At the DFT-PBE level, a Sb-on-Ge substitution (SbGe) (site 7 of 11) in Ge₁₁Si in P1 (1 of 22 replaced) shows a unit cell dimension a of 4.121 Å, a unit-cell edge length b of 7.099 Å, a c lattice constant of 10.79 Å, an avg. dopant–NN distance (4 neighbors) of 2.673 Å and a relative variation of the volume per atom of 3.316 %.

At the DFT-PBE level, Ba₂ZrTiO₆ in P4mm shows a low-frequency dielectric constant of 72.

At the vdW-DF-C09 level, a (111) slab of LiAu₃ (t ≈ 9 Å, outermost Au atoms replaced with Pd) shows a work function Φ of 4.6 eV.

At the DFT-PBEsol level, SnGe₂SiO₈ in C2/m shows a calculated widest band gap in the vicinity of the Fermi level of 1.830 eV and a calculated energy separation between the highest filled and lowest empty states of 1.830 eV.

At the DFT-PBE level, a neutral Si-site vacancy (VSi) (next to 6 Pd and 3 Pt) in PtPdSi in P31m (27-atom supercell, referenced to the pure elements) shows an energy of formation of 2.8 eV.

According to DFT-PBE, AuCo₂NiSn₄ in P2/m (remark: doubtful: it includes the strain energy of another functional's geometry) has an energy of mixing ΔE_mix (reference states: AuNi₃Sn₄ and AuCo₃Sn₄, both in space group P2/m) of -2.308 meV per atom.

According to DFT (LDA), the (010) facet of InGa₄AlN₆ in Cm (film thickness 4.9 Å) (remark: doubtful: it includes the strain energy of another functional's geometry) has a surface energy γ of 2.1 J m-2.

At the DFT-r2SCAN level, WIrO₄ in P2₁/c (remark: doubtful) shows a density of states within about 0.4 eV of the Fermi energy of 0.460 states/eV per atom.